DFT results

Q: What does GGA-PBE give for the (100) AgCuAs2S2 surface (space group Pmn21) (7.8 Å film)?
A: The ⟨d$_{NN}$⟩ is 2.303 Å, the film thickness (nucleus to nucleus) is 6.366 Å and the shortest nearest-neighbor distance is 2.231 Å.

Task: estimate the GGA-PBEsol result for the (110) facet of zinc-blende gallium bismuthide (space group F-43m) (d$_{slab}$ = 6.7 Å).
Answer: ⟨d$_{NN}$⟩ 2.738 Å, film thickness (nucleus to nucleus) 5.003 Å and shortest nearest-neighbor distance 2.733 Å

Task: estimate the PBE+D3(BJ) result for a sheet of Sn2SSe3 (space group Pm) (2 layers).
Answer: ⟨d$_{NN}$⟩ 2.665 Å, thickness between the outermost atoms 9.204 Å and average spacing between adjacent layers 5.981 Å

Q: What does GGA-PBE give for the (0001) facet of quartz-type germanium dioxide (d$_{slab}$ = 7.7 Å)?
A: The ⟨d$_{NN}$⟩ is 1.771 Å, the film thickness (nucleus to nucleus) is 5.629 Å and the shortest nearest-neighbor distance is 1.741 Å.

Task: estimate the DFT-LDA result for the (100) facet of monoclinic Zr$_6$CN$_5$ (space group C2/m) (d$_{slab}$ = 14.5 Å).
Answer: ⟨d$_{NN}$⟩ 2.216 Å, film thickness (nucleus to nucleus) 12.68 Å and shortest nearest-neighbor distance 2.143 Å

Task: estimate the GGA-PBEsol result for the (110) surface of zinc-blende CdTe (space group F-43m) (4.6 Å film).
Answer: ⟨d$_{NN}$⟩ 2.730 Å, film thickness (nucleus to nucleus) 2.808 Å and shortest nearest-neighbor distance 2.730 Å

Task: estimate the GGA-PBE result for the (110) surface of KI (space group Pm-3m) (12.3 Å film).
Answer: ⟨d$_{NN}$⟩ 3.694 Å, film thickness (nucleus to nucleus) 9.285 Å and shortest nearest-neighbor distance 3.651 Å

Q: What does GGA-PBE give for the (010) facet of monoclinic Ti$_2$SiGe (space group C2/m) (d$_{slab}$ = 5.5 Å)?
A: The ⟨d$_{NN}$⟩ is 2.637 Å, the film thickness (nucleus to nucleus) is 3.936 Å and the shortest nearest-neighbor distance is 2.560 Å.